Calculated properties

compound & symmetry & case & functional & e²qQ/h for ¹²¹Sb [MHz] & Voronoi spin population of the atom [electrons] \\
\hline
diamond cubic Si & Fd$\bar{3}$m & C$_{i}$–Sb$_{Si}$ complex, charge 0, spin 1/2, about Cs symmetry, nucleus: Sb with 4 Si at 2.57 to 2.67 Å, part of the defect, 3.29 Å from the atom with the most spin & PBEsol on HSE06 geometries & -86.8 & 0.036 \\